First-principles data

| Formula | Space group | Case | Theory | Remark | Formation energy [eV] |
|---|---|---|---|---|---|
| Cu<sub>3</sub>InO<sub>6</sub> | Cmmm | neutral oxygen monovacancy (V<sub>O</sub>), site 8p at 0.19 0.13 0, O-rich | DFT-r2SCAN | - | 1.0 |
| TaSe<sub>3</sub> (tantalum triselenide) | P2<sub>1</sub>/m | neutral selenium monovacancy (V<sub>Se</sub>), site 2e at 0.74 0.25 0.61, Se-rich | r2SCAN+rVV10 | - | 1.1 |
| Mn6YGe6 | #191 | neutral vacant germanium site (VGe), site 2d at 1/3 2/3 0.5, Ge-rich | DFT-r2SCAN | - | 2.3 |
| Fe<sub>4</sub>Al<sub>3</sub> | I4/mmm | neutral iron monovacancy (V<sub>Fe</sub>), site 4e at 0 0 0.14, Fe-rich | DFT-r2SCAN | - | 1.6 |
| wurtzite zinc oxide | P6<sub>3</sub>mc | neutral zinc monovacancy (V<sub>Zn</sub>), Zn-rich | DFT-r2SCAN | - | 6.1 |
| ZrMo<sub>2</sub>O<sub>8</sub> (zirconium molybdate) | P-3m1 | neutral molybdenum monovacancy (V<sub>Mo</sub>), Mo-rich | r2SCAN+rVV10 | - | 11.8 |
| Nb<sub>3</sub>Te | Pm-3n | neutral tellurium monovacancy (V<sub>Te</sub>), Te-rich | DFT-r2SCAN | ends as Nb on Te's site beside a vacancy of Nb | 2.7 |
| ordered Mg<sub>0.5</sub>Hg<sub>0.25</sub>Cd<sub>0.25</sub>S | I-42m | neutral magnesium monovacancy (V<sub>Mg</sub>), Mg-rich | DFT-r2SCAN | - | 5.8 |
| ScCu4Sn | F-43m | neutral Cu vacancy, Cu-rich | DFT-r2SCAN | - | 0.5 |
| ZrSiS (zirconium silicon sulfide) | P4/nmm | neutral silicon monovacancy (V<sub>Si</sub>), Si-rich | DFT-r2SCAN | - | 1.9 |
| ScNi<sub>5</sub> | P6/mmm | neutral scandium monovacancy (V<sub>Sc</sub>), Sc-rich | DFT-r2SCAN | - | 4.8 |
| beta-indium monoselenide | - | neutral selenium monovacancy (V<sub>Se</sub>), Se-rich | r2SCAN+rVV10 | - | 2.6 |
| KAlH<sub>4</sub>P<sub>4</sub>O<sub>14</sub> | P-1 | neutral oxygen monovacancy (V<sub>O</sub>), site 2i at 0.31 0.78 0.34, O-rich | r2SCAN+rVV10 | - | 3.6 |
| Ba<sub>8</sub>Rh<sub>2</sub>Au<sub>3</sub> | C2/m | neutral rhodium monovacancy (V<sub>Rh</sub>), Rh-rich | DFT-r2SCAN | - | 0.2 |
| cubic spinel zinc gallate | - | neutral oxygen monovacancy (V<sub>O</sub>), O-rich | DFT-r2SCAN | - | 5.4 |
| PtS<sub>2</sub> (platinum disulfide) | R-3m | neutral sulfur monovacancy (V<sub>S</sub>), S-rich | r2SCAN+rVV10 | - | 2.1 |
| Ca<sub>3</sub>Pd<sub>4</sub>As<sub>4</sub> | Immm | neutral calcium monovacancy (V<sub>Ca</sub>), site 4j at 0.5 0 0.35, Ca-rich | DFT-r2SCAN | - | 3.7 |
| Sc<sub>2</sub>Se<sub>2</sub>S | C2/m | neutral sulfur monovacancy (V<sub>S</sub>), S-rich | DFT-r2SCAN | - | 3.6 |
| Ag<sub>3</sub>TaO<sub>4</sub> | C2/c | neutral tantalum monovacancy (V<sub>Ta</sub>), Ta-rich | DFT-r2SCAN | - | 12.4 |
| La<sub>2</sub>Au<sub>3</sub>Ga<sub>4</sub>Sn | P-4m2 | neutral lanthanum monovacancy (V<sub>La</sub>), La-rich | DFT-r2SCAN | - | 4.0 |
| SrTiO<sub>3</sub> (strontium titanate) | Imma | neutral oxygen monovacancy (V<sub>O</sub>), site 8g at 0.25 0.51 0.25, O-rich | DFT-r2SCAN | - | 5.1 |
| tetragonal lutetium pyrogermanate | - | neutral germanium monovacancy (V<sub>Ge</sub>), Ge-rich | DFT-r2SCAN | - | 9.4 |
| ordered BeTe<sub>0.6</sub>Se<sub>0.4</sub> | I-4m2 | neutral beryllium monovacancy (V<sub>Be</sub>), site 4e at 0 0 0.2, Be-rich | DFT-r2SCAN | - | 2.4 |
| Sr<sub>5</sub>CaO<sub>6</sub> | C2/m | neutral strontium monovacancy (V<sub>Sr</sub>), site 4g at 0 0.33 0, Sr-rich | DFT-r2SCAN | - | 8.1 |
| beta′-molybdenum trioxide | - | neutral oxygen monovacancy (V<sub>O</sub>), site 4e at 0.02 0.24 0.73, O-rich | DFT-r2SCAN | - | 2.6 |
| Dy<sub>3</sub>InN | Pm-3m | neutral dysprosium monovacancy (V<sub>Dy</sub>), Dy-rich | DFT-r2SCAN | - | 1.9 |
| delta-FeAl<sub>3</sub>Si<sub>2</sub> | Pbcn | neutral silicon monovacancy (V<sub>Si</sub>), Si-rich | DFT-r2SCAN | ends as Al on Si's site beside a vacancy of Al | 1.1 |
| gamma-tungsten trioxide | - | neutral oxygen monovacancy (V<sub>O</sub>), site 4e at 0.21 0.01 1.0, O-rich | DFT-r2SCAN | - | 3.6 |
| Heusler Ni<sub>2</sub>MnAl | - | neutral nickel monovacancy (V<sub>Ni</sub>), Ni-rich | DFT-r2SCAN | - | 0.9 |
| FeCo<sub>2</sub>Ge<sub>2</sub> | Pmma | neutral germanium monovacancy (V<sub>Ge</sub>), site 2f at 0.25 0.5 0.8, Ge-rich | DFT-r2SCAN | ends as Co on Ge's site beside a vacancy of Co | 1.8 |
| Hf<sub>4</sub>Al<sub>3</sub> | P6/mmm | neutral aluminum monovacancy (V<sub>Al</sub>), Al-rich | DFT-r2SCAN | - | 3.2 |
| Na2Ba2UO2S4 | P-1 | neutral O vacancy, O-rich | DFT-r2SCAN | - | 4.7 |